First-principles data

We ran hybrid DFT (HSE06) on lithium on the silver site in Ag2SeO4 (space group No. 70) (substitution level 1/8) (remark: doubtful: it includes the strain energy of another functional's geometry) and found that its substitution energy is -3.18 eV.
We ran DFT (PBEsol) on bismuth on the antimony site (8-fold site) in Ce3TiSb5 (space group No. 193) (substitution level 1/20) and found that its substitution energy is 0.42 eV.
When nitrogen on the phosphorus site (site 1 of 2) in GaAlPSb (space group No. 6) (substitution level 1/8) is calculated with MACE-MPA-0 (machine-learned potential), the substitution energy is 0.74 eV.
We ran hybrid DFT (HSE06) on chlorine on the sulfur site (next to 1 Sn and 2 Ti) in a sheet of Hf2Ti2SnS10 (substitution level 1/30) and found that its substitution energy is -0.64 eV.
We ran SCAN+rVV10 on aluminum on the zinc site in Mg5Zn (space group No. 155) (substitution level 1/8) (remark: doubtful: it includes the strain energy of another functional's geometry) and found that its substitution energy is 0.22 eV.
When rhodium on the silver site in Ti2Ag (space group No. 139) (substitution level 1/9) is calculated with MACE-MPA-0 (machine-learned potential) (remark: doubtful), the substitution energy is -0.90 eV.
When niobium on the tellurium site (site 2 of 2) in weberite-type Ag2Te2O7 (substitution level 1/8) is calculated with DFT (LDA) (remark: doubtful: it includes the strain energy of another functional's geometry), the substitution energy is -5.77 eV.
When iridium on the cobalt site (next to 6 Sc and 3 Zn) in ScCoZn (space group No. 157) (substitution level 1/9) is calculated with TM (remark: doubtful: it includes the strain energy of another functional's geometry), the substitution energy is -1.02 eV.
We ran DFT (r2SCAN) on arsenic on the germanium site in BaRh3Ge2 (space group No. 74) (substitution level 1/12) and found that its substitution energy is -0.25 eV.
We ran PET-OMat-S (machine-learned potential) on indium on the gold site in Ba2MgAu6Si (space group No. 166) (substitution level 1/18) and found that its substitution energy is 0.63 eV.
We ran DFT (r2SCAN) on silver on the iron site in MnFe2Co3Ni6 (space group No. 10) (substitution level 1/4) and found that its substitution energy is 1.86 eV.
We ran DFT (PBEsol) on lithium on the gallium site (site 2 of 3) in Ga7Te10 (space group No. 155) (substitution level 1/14) and found that its substitution energy is -0.84 eV.
When zirconium on the lutetium site (site 3 of 4) in Sr3Lu4O9 (space group No. 146) (substitution level 1/8) is calculated with DFT (PBEsol), the substitution energy is 1.00 eV.
We ran DFT (PBEsol) on Al substituting for Pt (next to 3 Pt and 3 Te) in mitrofanovite Pt3Te4 (space group R-3m) (1 in 12) and found that its substitution energy is 0.32 eV.
We ran DFT (PBEsol) on aluminum on the tin site in Ta3Sn (space group No. 223) (substitution level 1/16) and found that its substitution energy is -0.12 eV.
We ran HSE06+D3(BJ) on bismuth on the arsenic site in As2Te3 (space group No. 2) (substitution level 1/18) and found that its substitution energy is -0.37 eV.
We ran r2SCAN+SOC on lithium on the silver site in wurtz-stannite Ag2CdSnS4 (substitution level 1/8) (remark: doubtful: it includes the strain energy of another functional's geometry) and found that its substitution energy is -2.23 eV.
We ran SevenNet-l3i5 (machine-learned potential) on aluminum on the zinc site (next to 4 Te) in Zn3STe2 (space group No. 21) (substitution level 1/12) and found that its substitution energy is 0.06 eV.
When Ag substituting for Cu in LiCu2Si (space group Fm-3m) (1 in 16) is calculated with DFT (PBEsol), the substitution energy is 0.48 eV.
We ran hybrid DFT (HSE06) on Cd substituting for Ag (11-fold site) in YAg6Al4 (space group P-6m2) (1 in 18) and found that its substitution energy is 0.15 eV.
We ran SCAN on chlorine on the sulfur site in TlCuS (space group No. 129) (substitution level 1/8) (remark: doubtful: it includes the strain energy of another functional's geometry) and found that its substitution energy is -0.14 eV.
When nitrogen on the carbon site (next to 2 Nb and 2 Si) in NbSi2C3 (space group No. 8) (substitution level 1/15) is calculated with TM, the substitution energy is -1.89 eV.
When a substitutional iron dopant in hcp Ag (space group No. 194) (substitution level 1/36) is calculated with r2SCAN-L (remark: doubtful: it includes the strain energy of another functional's geometry), the substitution energy is 1.55 eV.
We ran DFT (PBEsol) on magnesium on the germanium site (4-fold site) in Al6Ge5 (space group No. 167) (substitution level 1/20) and found that its substitution energy is 1.68 eV.
When Sn substituting for Ga (site 2 of 2) in In3Ga2P4As (space group Cm) (1 in 6) is calculated with DFT (LDA) (remark: doubtful: it includes the strain energy of another functional's geometry), the substitution energy is 1.16 eV.
When lead on the gallium site (site 3 of 7) in Ga7PAs5Sb (space group No. 1) (substitution level 1/14) is calculated with PET-OMat-S+D3(BJ) (machine-learned potential), the substitution energy is 1.53 eV.
When titanium on the bismuth site in Bi2Al4O9 (space group No. 55) (substitution level 1/4) is calculated with MACE-MPA-0 (machine-learned potential), the substitution energy is -3.00 eV.
We ran r2SCAN+rVV10 on chromium on the magnesium site in rocksaline MgMoN2 (substitution level 1/8) and found that its substitution energy is 2.08 eV.
When silicon on the carbon site in Ti3AuC (space group No. 221) (substitution level 1/8) is calculated with DFT (PBEsol), the substitution energy is 4.46 eV.
When antimony on the tin site in Rh7Sn (space group No. 225) (substitution level 1/4) is calculated with PET-OMat-S (machine-learned potential), the substitution energy is 0.12 eV.
When iron on the indium site in La3InO6 (space group No. 36) (substitution level 1/4) is calculated with hybrid DFT (HSE06), the substitution energy is -0.88 eV.
We ran DFT (r2SCAN) on tellurium on the selenium site in Na2H4NiSe2O10 (space group No. 2) (substitution level 1/4) (remark: doubtful: the cell isn't fully relaxed) and found that its substitution energy is -0.08 eV.